[HSE06 hybrid DFT] Ba4SO3 (space group Cmce): energy of mixing from BaO and BaS in the P63/mmc structure = 110.2 meV/atom